crystal; case; functional; remark; result
amorphous In-Ga-Zn oxide (In:Ga:Zn = 2:1:1); O atom (bonded to 2 In and 1 Ga at 1.93 to 2.07 Å), defect-free, quenched sample 1; r2SCAN; "such values missed their lab check; a learned potential made the glass"; "¹⁷O quadrupolar coupling constant C_Q 4.89 MHz; EFG asymmetry parameter η 0.36"
interstitial In in amorphous Ta2O5; q = +3 e, Fermi level in mid-gap, arithmetic mean over the global-minimum sites of the cells; PBEsol on r²SCAN geometries; "not checked against measurements; a learned potential made the glass"; "solution energy relative to bulk In -1.12 eV; solution energy with a gas-phase In atom as reference -3.85 eV"